Simulation summary

With scalar-relativistic CCSD(T), we obtain for an isolated neutral Sr–Zr atom pair (lowest-energy electronic solution found, vs. two non-interacting atoms) (remark: not checked against measurements) an interaction potential at an internuclear distance of 1.1 Å of 138.4 eV, an interaction potential at an internuclear distance of 1.2 Å of 93.12 eV, an interaction potential at an internuclear distance of 1.3 Å of 62.63 eV, an interaction potential at an internuclear distance of 1.4 Å of 42.51 eV, an interaction potential at an internuclear distance of 1.5 Å of 28.98 eV and an interaction potential at an internuclear distance of 1.6 Å of 19.77 eV.
Calculations on an isolated pair of neutral Zn and Ir atoms (lowest electronic state found, relative to the separate atoms) with scalar-relativistic CCSD(T) (remark: not checked against measurements) yield an interaction potential at an internuclear distance of 0.9 Å of 274.8 eV.
With scalar-relativistic CCSD(T), we obtain for an isolated neutral Ti–Ba atom pair (lowest-energy electronic solution found, vs. two non-interacting atoms) (remark: not checked against measurements; less sure, as one determinant describes the pair poorly) an interaction potential at an internuclear distance of 1.4 Å of 37.15 eV, an interaction potential at an internuclear distance of 1.5 Å of 25.26 eV, an interaction potential at an internuclear distance of 1.6 Å of 17.16 eV, an interaction potential at an internuclear distance of 2.2 Å of 1.674 eV, an interaction potential at an internuclear distance of 2.4 Å of 0.807 eV and an interaction potential at an internuclear distance of 2.6 Å of 0.339 eV.
With scalar-relativistic r2SCAN, we obtain for an isolated neutral Cu–I atom pair (lowest-energy electronic solution found, vs. two non-interacting atoms) (remark: not checked against measurements) an interaction potential at an internuclear distance of 2.2 Å of -3.056 eV.
Calculations on an isolated neutral Rb–La atom pair (lowest-energy electronic solution found, vs. two non-interacting atoms) with scalar-relativistic CCSD(T) (remark: not checked against measurements) yield an interaction potential at an internuclear distance of 1 Å of 269.4 eV, an interaction potential at an internuclear distance of 1.1 Å of 187.4 eV, an interaction potential at an internuclear distance of 1.2 Å of 131.5 eV, an interaction potential at an internuclear distance of 1.3 Å of 93.21 eV, an interaction potential at an internuclear distance of 1.4 Å of 66.33 eV and an interaction potential at an internuclear distance of 1.5 Å of 47.26 eV.
Calculations on an isolated neutral O–Ta atom pair (lowest-energy electronic solution found, vs. two non-interacting atoms) with scalar-relativistic Hartree-Fock (remark: not checked against measurements) yield an interaction potential at an internuclear distance of 0.2 Å of 9165.9 eV, an interaction potential at an internuclear distance of 0.25 Å of 5599.8 eV, an interaction potential at an internuclear distance of 0.3 Å of 3636.0 eV, an interaction potential at an internuclear distance of 0.35 Å of 2427.9 eV, an interaction potential at an internuclear distance of 0.4 Å of 1667.3 eV and an interaction potential at an internuclear distance of 0.45 Å of 1180.8 eV.
With scalar-relativistic CCSD(T), we obtain for an isolated neutral Kr–Cd atom pair (lowest-energy electronic solution found, vs. two non-interacting atoms) (remark: not checked against measurements) an interaction potential at an internuclear distance of 0.45 Å of 3512.2 eV, an interaction potential at an internuclear distance of 0.5 Å of 2533.1 eV, an interaction potential at an internuclear distance of 0.6 Å of 1433.3 eV, an interaction potential at an internuclear distance of 0.7 Å of 868.0 eV, an interaction potential at an internuclear distance of 0.8 Å of 533.9 eV and an interaction potential at an internuclear distance of 0.9 Å of 327.5 eV.
Calculations on an isolated neutral Te–I atom pair (lowest-energy electronic solution found, vs. two non-interacting atoms) with scalar-relativistic r2SCAN (remark: not checked against measurements) yield an interaction potential at an internuclear distance of 2.4 Å of -1.702 eV.
Calculations on an isolated neutral Kr–Ir atom pair (lowest-energy electronic solution found, vs. two non-interacting atoms) with scalar-relativistic MP2 (remark: not checked against measurements; lacks spin-orbit coupling, which matters here) yield an interaction potential at an internuclear distance of 1.1 Å of 142.4 eV, an interaction potential at an internuclear distance of 1.2 Å of 90.05 eV, an interaction potential at an internuclear distance of 1.3 Å of 57.35 eV, an interaction potential at an internuclear distance of 1.4 Å of 36.59 eV, an interaction potential at an internuclear distance of 1.5 Å of 23.28 eV and an interaction potential at an internuclear distance of 1.6 Å of 14.73 eV.
Calculations on an isolated neutral Mn–Co atom pair (lowest-energy electronic solution found, vs. two non-interacting atoms) with scalar-relativistic CCSD(T) (remark: not checked against measurements) yield an interaction potential at an internuclear distance of 0.6 Å of 565.0 eV, an interaction potential at an internuclear distance of 0.7 Å of 306.6 eV, an interaction potential at an internuclear distance of 0.8 Å of 176.0 eV, an interaction potential at an internuclear distance of 0.9 Å of 103.4 eV, an interaction potential at an internuclear distance of 1 Å of 60.25 eV and an interaction potential at an internuclear distance of 1.1 Å of 34.94 eV.
With scalar-relativistic Hartree-Fock, we obtain for an isolated neutral Ga–Ir atom pair (lowest-energy electronic solution found, vs. two non-interacting atoms) (remark: not checked against measurements; lacks spin-orbit coupling, which matters here) an interaction potential at an internuclear distance of 1.6 Å of 11.57 eV, an interaction potential at an internuclear distance of 1.8 Å of 3.677 eV, an interaction potential at an internuclear distance of 2 Å of 0.719 eV and an interaction potential at an internuclear distance of 2.2 Å of -0.515 eV.
With scalar-relativistic ωB97M-V, we obtain for an isolated neutral S–Ta atom pair (lowest-energy electronic solution found, vs. two non-interacting atoms) (remark: not checked against measurements) an interaction potential at an internuclear distance of 0.25 Å of 10790.9 eV, an interaction potential at an internuclear distance of 0.3 Å of 6863.7 eV, an interaction potential at an internuclear distance of 0.35 Å of 4587.3 eV, an interaction potential at an internuclear distance of 0.4 Å of 3181.2 eV, an interaction potential at an internuclear distance of 0.45 Å of 2249.4 eV and an interaction potential at an internuclear distance of 0.5 Å of 1612.0 eV.
Calculations on an isolated pair of neutral Mg and Br atoms (lowest electronic state found, relative to the separate atoms) with scalar-relativistic r2SCAN (remark: not checked against measurements) yield an interaction potential at an internuclear distance of 1.2 Å of 35.76 eV, an interaction potential at an internuclear distance of 1.3 Å of 24.23 eV, an interaction potential at an internuclear distance of 1.4 Å of 15.79 eV, an interaction potential at an internuclear distance of 1.5 Å of 9.647 eV, an interaction potential at an internuclear distance of 1.6 Å of 5.267 eV and an interaction potential at an internuclear distance of 1.8 Å of 0.124 eV.
Calculations on an isolated neutral Cl–Rb atom pair (lowest-energy electronic solution found, vs. two non-interacting atoms) with scalar-relativistic r2SCAN (remark: not checked against measurements) yield an interaction potential at an internuclear distance of 0.5 Å of 1221.8 eV, an interaction potential at an internuclear distance of 0.6 Å of 694.4 eV, an interaction potential at an internuclear distance of 0.7 Å of 433.4 eV, an interaction potential at an internuclear distance of 0.8 Å of 285.5 eV, an interaction potential at an internuclear distance of 0.9 Å of 192.0 eV and an interaction potential at an internuclear distance of 1 Å of 129.0 eV.
With scalar-relativistic Hartree-Fock, we obtain for an isolated neutral O–Sr atom pair (lowest-energy electronic solution found, vs. two non-interacting atoms) (remark: not checked against measurements) an interaction potential at an internuclear distance of 1 Å of 45.50 eV, an interaction potential at an internuclear distance of 1.1 Å of 27.20 eV, an interaction potential at an internuclear distance of 1.2 Å of 16.36 eV, an interaction potential at an internuclear distance of 1.3 Å of 9.737 eV, an interaction potential at an internuclear distance of 1.4 Å of 5.531 eV and an interaction potential at an internuclear distance of 1.5 Å of 2.803 eV.
With scalar-relativistic ωB97M-V, we obtain for an isolated neutral Zr–Sb atom pair (lowest-energy electronic solution found, vs. two non-interacting atoms) (remark: not checked against measurements) an interaction potential at an internuclear distance of 0.35 Å of 8122.7 eV, an interaction potential at an internuclear distance of 0.4 Å of 5575.7 eV, an interaction potential at an internuclear distance of 0.45 Å of 3976.2 eV, an interaction potential at an internuclear distance of 0.5 Å of 2943.1 eV, an interaction potential at an internuclear distance of 0.6 Å of 1704.7 eV and an interaction potential at an internuclear distance of 0.7 Å of 1008.1 eV.
With scalar-relativistic r2SCAN, we obtain for an isolated neutral Cl–Sc atom pair (lowest-energy electronic solution found, vs. two non-interacting atoms) (remark: not checked against measurements) an interaction potential at an internuclear distance of 1.6 Å of 2.820 eV, an interaction potential at an internuclear distance of 1.8 Å of -2.091 eV and an interaction potential at an internuclear distance of 2 Å of -4.219 eV.
With scalar-relativistic PBE0, we obtain for an isolated neutral Sc–Bi atom pair (lowest-energy electronic solution found, vs. two non-interacting atoms) (remark: not checked against measurements; lacks spin-orbit coupling, which matters here) an interaction potential at an internuclear distance of 1.1 Å of 135.8 eV, an interaction potential at an internuclear distance of 1.2 Å of 92.76 eV, an interaction potential at an internuclear distance of 1.3 Å of 63.69 eV, an interaction potential at an internuclear distance of 1.4 Å of 43.21 eV, an interaction potential at an internuclear distance of 1.5 Å of 29.34 eV and an interaction potential at an internuclear distance of 1.6 Å of 19.87 eV.
With scalar-relativistic PBE0, we obtain for an isolated neutral F–Au atom pair (lowest-energy electronic solution found, vs. two non-interacting atoms) (remark: not checked against measurements) an interaction potential at an internuclear distance of 0.25 Å of 6846.2 eV, an interaction potential at an internuclear distance of 0.3 Å of 4398.1 eV, an interaction potential at an internuclear distance of 0.35 Å of 2944.5 eV, an interaction potential at an internuclear distance of 0.4 Å of 2051.8 eV, an interaction potential at an internuclear distance of 0.45 Å of 1471.1 eV and an interaction potential at an internuclear distance of 0.5 Å of 1071.4 eV.
Calculations on an isolated neutral Ti–In atom pair (lowest-energy electronic solution found, vs. two non-interacting atoms) with scalar-relativistic PBE0 (remark: not checked against measurements) yield an interaction potential at an internuclear distance of 2 Å of 2.096 eV, an interaction potential at an internuclear distance of 2.2 Å of 0.074 eV and an interaction potential at an internuclear distance of 2.4 Å of -0.802 eV.
Calculations on an isolated neutral He–Cd atom pair (lowest-energy electronic solution found, vs. two non-interacting atoms) with scalar-relativistic MP2 (remark: not checked against measurements) yield an interaction potential at an internuclear distance of 0.3 Å of 847.9 eV, an interaction potential at an internuclear distance of 0.35 Å of 585.3 eV, an interaction potential at an internuclear distance of 0.4 Å of 412.3 eV, an interaction potential at an internuclear distance of 0.45 Å of 297.0 eV, an interaction potential at an internuclear distance of 0.5 Å of 219.0 eV and an interaction potential at an internuclear distance of 0.6 Å of 127.0 eV.
With scalar-relativistic PBE0, we obtain for an isolated pair of neutral C and Hg atoms (lowest electronic state found, relative to the separate atoms) (remark: not checked against measurements) an interaction potential at an internuclear distance of 1.1 Å of 33.78 eV, an interaction potential at an internuclear distance of 1.2 Å of 20.85 eV, an interaction potential at an internuclear distance of 1.3 Å of 12.62 eV, an interaction potential at an internuclear distance of 1.4 Å of 7.370 eV, an interaction potential at an internuclear distance of 1.5 Å of 4.038 eV and an interaction potential at an internuclear distance of 1.6 Å of 1.948 eV.
With scalar-relativistic MP2, we obtain for an isolated pair of neutral Ne and Xe atoms (lowest electronic state found, relative to the separate atoms) (remark: the same calculation in r2SCAN missed its lab check on noble gases' repulsion below 80 eV) an interaction potential at an internuclear distance of 3.25 Å of 0.019 eV.
With scalar-relativistic ωB97M-V, we obtain for an isolated pair of neutral Mo and La atoms (lowest electronic state found, relative to the separate atoms) (remark: not checked against measurements) an interaction potential at an internuclear distance of 0.8 Å of 640.5 eV, an interaction potential at an internuclear distance of 0.9 Å of 405.1 eV, an interaction potential at an internuclear distance of 1 Å of 258.7 eV, an interaction potential at an internuclear distance of 1.1 Å of 163.7 eV, an interaction potential at an internuclear distance of 1.2 Å of 103.8 eV and an interaction potential at an internuclear distance of 1.3 Å of 65.02 eV.